Task: estimate the HSE06 with spin-orbit coupling result for Sn2SeS (Pmc21).
Answer: computed band gap E_g 0.87 eV

Task: estimate the r2SCAN result for rhombohedral PbS2Ta (No. 166).
Answer: ΔH_f -0.89 eV atom⁻¹

Task: estimate the r2SCAN result for trigonal CoCsO6Ti2 (No. 162).
Answer: average volume per atom 15.7 Å³/atom

Task: estimate the r2SCAN+rVV10 result for trigonal sodium hexachloroplumbate(IV) (No. 149).
Answer: ΔH_f -1.45 eV atom⁻¹